aqueous-phase scission of the yttrium–oxygen bond in Y(OH)F(H2O)-OY(OH)2(H2O) (a molecular model for Y2O3) by H3PO4, extra explicit waters: 3, etchant: 1 M, path: new group binds to the metal first by LC-ωPBE-D3(BJ)/SMD//B3LYP-D4 (remark: this method missed its lab check; in ωB97M-V/SMD it lies below a neighboring minimum, so is no barrier from that side; includes the metal's uptake of water; the metal may hold too few waters; forms with a further bridge, which can be much lower, were left out) => Gibbs free energy change at 25 °C from the isolated reactants to the third transition state (transfer of hydrogen) -148.2 kJ mol⁻¹